DFT results

Formula & Symmetry & System & Theory & Result \\
\hline
AsIn2PS4Se4 & #5 & - & GGA-PBEsol & harmonic average of the effective mass of holes over crystal directions 0.685 m_e; alloy formation enthalpy from the C2 parent compounds InPS2Se2 and InAsS2Se2 1.065 meV/atom \\
skutterudite Ge12Pt4Th & - & neutral point defect V(Ge), 34-atom supercell, referenced to the pure elements & r²SCAN & energy of formation 1.75 eV \\